Simulation summary

compound, space group, functional, hole mass (harmonic mean over directions) [m_e]
Cd3Be2S5, #44, PBEsol+D3(BJ), 0.437